{"compound": "Co on the Si site at the coincidence interface between B20 CoSi(001) and Ti-terminated TiN(111)", "system": "one antisite atom per 1.15 nm², matched at 6:15 surface cells, rotated by 0°, TiN strained by 1.5% and -2.4%", "method": "r²SCAN", "remark": "not checked against measurements; an idealized interface, with no sites tried inside the TiN; the host has moments that may be an artifact; the interface was relaxed in a higher electronic state; the conductor would break within itself first", "free-surface segregation energy from a substitutional site in bulk CoSi (negative if bound) (antisite atom on the TiN fracture surface) [eV]": 1.11}